Formula	Case	Functional	Remark	Result
the aqueous conversion of [YCl2(H2O)6]⁺ (dodecahedral, singlet) to [YCl2(H2O)4]⁺ (octahedral, singlet)	balanced by liquid water	ωB97M-V/SMD//B3LYP-D4 with no outer waters	not checked against measurements	ΔG°(25 °C) 16.0 kJ/mol
Ru(cyclo[C(CH2)CHCHCHCH])(MeCp) adsorbed on Ru(0001)	-	rev-vdW-DF2	-	adsorbate net charge from Bader charge analysis -0.30 e; ΔWF on adsorption, 1.59 nm² per adsorbate -1.28 eV; ω_max of the adsorbate (harmonic) 3146 1/cm
fluorinated α-Al2O3 (0001) surface with an F coverage of 15.3 nm⁻²	ligand transfer F* + SiCl4 → Cl* + SiFCl3, which hands Cl to a top Al atom (originally bonded to 3 O and 3 F; already with 1 Cl in place of as many F), 1.37 nm² slab cell	rev-vdW-DF2//r2SCAN+rVV10	r2SCAN+rVV10 missed its lab check on barriers; a higher saddle may lie on the way; a surface atom is also pulled from its site	E(TS) − E(adsorbed state) 2.45 eV; transition state energy with respect to the separated reactants 2.17 eV; energy barrier of the back reaction from the adsorbed products 0.86 eV; largest cumulative energy rise from any state to a later one on the reaction and desorption pathway 2.45 eV
ScF3(100) slab at its fivefold-coordinated site	reaction Sc* + 3 F* + NH3(g) → Sc vacancy + ScF3(NH3)(g) at a top Sc atom (originally bonded to 5 F), 1.62 nm² slab cell	rev-vdW-DF2//r2SCAN+rVV10	not checked against measurements; the vacancy's form may be peculiar to r2SCAN+rVV10	overall reaction energy per removed atom 3.62 eV